At the r2SCAN-D4/SMD//B3LYP-D4 level, the aqueous cleavage of the Si-O bond of SiF3-OB(OH)3⁻ (a cluster model of borosilicate glass) by F⁻ (3 additional explicit H₂O, etchant at 1 mol L⁻¹, associative reaction path) (remark: this method missed its lab check; continuum solvation is poor at so high a charge) shows a ΔG(separated reactants → reactant complex) at 25 °C of 28.9 kJ mol⁻¹, a ΔG of TS1 for Si-F bond formation at 25 °C with respect to the separate reactants of 34.1 kJ mol⁻¹, a Gibbs free energy at 25 °C of adduct intermediate Int1 referenced to the infinitely separated reactants of -5.9 kJ mol⁻¹, a ΔG of TS2 vs. separated reactants (Si–O formation, 25 °C) of 25.4 kJ mol⁻¹, a free energy of intermediate 2 (an adduct) with respect to the isolated reactants at 25 °C of 7.2 kJ mol⁻¹ and a free energy of the third transition state (2 hydrogen transfers) relative to the isolated reactants at 25 °C of 29.2 kJ mol⁻¹.
According to r2SCAN-D4/SMD//B3LYP-D4, the aqueous cleavage of the Si-O bond of Si(OH)3-OAs(OH)2 (a cluster model of arsenic-doped oxide) by water (helped by H3PO4) (3 further explicit waters, etchant at 1 mol/L, associative path) (remark: this method missed its lab check) has a ΔG(separated reactants → reactant complex) at 25 °C of 14.0 kJ mol⁻¹, a Gibbs free energy at 25 °C of adduct intermediate Int1 referenced to the infinitely separated reactants of 47.9 kJ mol⁻¹, a G(TS2) − G(separated reactants) for H transfer at 25 °C of 58.3 kJ mol⁻¹, a free energy of intermediate 2 (an adduct) with respect to the isolated reactants at 25 °C of 62.0 kJ mol⁻¹, a free energy of TS3 with respect to the isolated reactants at 25 °C for Si–O bond cleavage with 2 hydrogen transfers of 62.3 kJ mol⁻¹ and a ΔG_PC relative to isolated reactants (T = 25 °C) of 11.2 kJ mol⁻¹.
At the r2SCAN-D4/SMD//B3LYP-D4 level, the aqueous cleavage of the Ga-P bond of Ga(OH)2(H2O)-PH2 (a cluster model of GaP) by HF (4 further explicit waters, etchant at 1 mol/L, a path on which the metal first binds the new group) (remark: this method missed its lab check; includes the metal's uptake of water; the metal may hold too few waters) shows a ΔG(separated reactants → reactant complex) at 25 °C of -23.2 kJ mol⁻¹, a G_rel of the first TS (H transfer) at 25 °C, referenced to the free reactants of 19.8 kJ mol⁻¹, a Gibbs energy of the first intermediate relative to the separated reactants (with the bond whole and no new group other than water on the metal, 25 °C) of 9.3 kJ/mol, a ΔG of TS2 vs. separated reactants (Ga–F formation, 25 °C) of 24.3 kJ mol⁻¹, a free energy of intermediate 2, with the bond unbroken and a new non-aqua ligand on the metal centre, relative to the isolated reactants at 25 °C of -24.1 kJ mol⁻¹ and a ΔG_PC relative to isolated reactants (T = 25 °C) of -38.0 kJ mol⁻¹.
According to LC-ωPBE-D3(BJ)/SMD//B3LYP-D4, Ga-N bond breaking by F⁻(aq) in GaN modeled as a Ga(OH)2(H2O)-NHGa(OH)2(H2O) cluster (3 added explicit waters, c(etchant) = 1 mol/L, via initial addition of the new group to the metal) (remark: this method missed its lab check; includes the metal's uptake of water; the metal may hold too few waters; forms with a further bridge, which can be much lower, were left out) has a ΔG(separated reactants → reactant complex) at 25 °C of 6.0 kJ mol⁻¹, a ΔG of TS1 for Ga-F bond formation at 25 °C with respect to the separate reactants of 35.8 kJ mol⁻¹, a Gibbs free energy of the intermediate (bond intact, new non-water ligand on the metal) relative to the separated reactants at 25 °C of -7.0 kJ mol⁻¹, a Gibbs free energy change ΔG on going from the separated reactants to the second TS (Ga–N scission) at 25 °C of 48.9 kJ mol⁻¹ and a ΔG_PC relative to isolated reactants (T = 25 °C) of -16.0 kJ mol⁻¹.